Calculated properties

r2SCAN run on Pd0.746Al0.254 (Fm-3m), random alloy finished: ΔH_mix = -556.9 meV atom⁻¹, ΔH_mix/[x(1 − x)] = -2.939 eV per shared site, total spin moment per atom = 0.00 μ_B/atom, theoretical density = 9.76 g/cm^3, excess volume relative to Vegard's law = -3.5 %
HSE06 run on K2AlF5 (P4/mmm), (100) surface, ending in half a plane of K over 2 F, from the bulk band edges finished: CBM depth below vacuum = -1.49 eV
r2SCAN run on Mg14CdZnO16 (#47), (010) slab, Mg3CdO4-terminated, with Mg4O4 beneath, from the bulk band edges finished: CBM depth below vacuum = 0.53 eV
r2SCAN with HSE06 band edges run on ordered Mg0.25Cd0.75O (#215), indium-for-cadmium substitution, at the allowed chemical potentials that minimize its formation energy (remark: Its formation energy is below zero at every Fermi level, so either the crystal takes up this defect in bulk, or a competing phase that would limit it isn't listed) finished: energy of defect formation with the Fermi level at the gap centre = -1.46 eV
r2SCAN run on Co2Mn0.75Ti0.25Sn (#225), random alloy finished: mean separation between nearest-neighbor cobalt and manganese atoms = 2.59 Å, mean separation between nearest-neighbor cobalt and titanium atoms = 2.58 Å
RPA+ on r2SCAN's orbitals run on MgO, Co migration by the interstitial mechanism, rock-salt, charge +1, unpaired electrons: 2 (remark: this method missed its lab check) finished: 3D migration barrier = 0.31 eV
r2SCAN run on m-ZrO2, strontium-for-zirconium substitution neighboring a strontium-for-zirconium substitution finished: relative energy of the most stable configuration found at 4.56 Å separation (q = -4, closest pair set to zero) = -0.14 eV
r2SCAN with HSE06 band edges run on ZnC2O4 (#14), carbon monovacancy, at the allowed chemical potentials that minimize its formation energy finished: energy of defect formation with the Fermi level at the gap centre = 3.27 eV
DD-RSH-CAM run on chalcopyrite ZnSnP2, lithium-for-zinc substitution finished: (−1/0) defect level above the top of the valence band = 0.04 eV, (−1/0) defect level below the bottom of the conduction band = 1.71 eV
r2SCAN with HSE06 band edges run on KCu4AsS4 (#4), cobalt-for-arsenic substitution, at the allowed chemical potentials that minimize its formation energy (remark: further charges may be stable) finished: formation energy at the VBM for charge state 0 = 1.60 eV, formation energy at the VBM for charge state -1 = 2.76 eV, formation energy at the VBM for charge state -2 = 4.81 eV
HSE06 run on BaCuP2O7 (#2), (01-1) slab, O-terminated, with O, Ba and CuPO2 beneath, from the bulk band edges finished: ionization potential (IP) = 7.49 eV
HSE06 run on IrSb2 (#14), (100) slab, Sb-terminated, with Ir beneath, from the bulk band edges finished: CBM depth below vacuum = 4.02 eV